Calculated properties

orthorhombic ScCuBaS3 (Cmcm, #63) by PBE -> density 4.39 g/cm³, energy above competing phases -71 meV/atom, cohesive energy 4.77 eV/atom
tetragonal CuBa2Si2O7 (P-421m, #113) by r2SCAN -> density 4.59 g/cm³, energy above competing phases 23 meV/atom, cohesive energy 5.90 eV/atom
ikunolite (Bi4S3) (R-3m) by r²SCAN+rVV10 -> density 7.76 g/cm³, energy above competing phases 42 meV/atom, cohesive energy 3.06 eV/atom, states at Fermi level 0.12 per eV per atom [experiment: density = 7.97 g/cm³ (ikunolite, natural mineral, about 8% of S replaced by Se, X-ray cell)]
hexagonal Co3ZnO4 (P63mc, #186) by r²SCAN+U -> density 5.33 g/cm³, energy above competing phases 5 meV/atom
monoclinic lithium metatitanate (C2/m, #12) by r2SCAN -> density 3.46 g/cm³, energy above competing phases -56 meV/atom, cohesive energy 5.60 eV/atom [experiment: Li2TiO3 (β, C2/c): density = 3.413 g/cm³ (ceramic, biphasic sample, nominal 20 mol% Li2TiO3 in Li4SiO4, XRD Rietveld refinement)]
perovskite MnTlO3 by r²SCAN+U -> density 8.83 g/cm³, energy above competing phases 41 meV/atom, states at Fermi level 0.03 per eV per atom
C3O3N3Cl3 (P1) by r²SCAN+D4 -> density 2.00 g/cm³
monoclinic GaPb2Cl7 (P21/m, #11) by r²SCAN+rVV10 -> density 4.27 g/cm³, energy above competing phases 13 meV/atom, cohesive energy 3.27 eV/atom
Ba3Fe2O6 (P-1) by r²SCAN+U -> density 4.92 g/cm³, energy above competing phases 95 meV/atom
tetragonal NaKO (P4/nmm, #129) by r2SCAN -> density 2.67 g/cm³, energy above competing phases 2 meV/atom, cohesive energy 2.85 eV/atom
M'-lutetium tantalate by r²SCAN+U -> density 9.77 g/cm³ [experiment: LuTaO4 (phase not stated): density = 9.75 g/cm³]
rhombohedral Ti2CrLiO6 (R3, #146) by r2SCAN -> density 4.21 g/cm³, energy above competing phases 12 meV/atom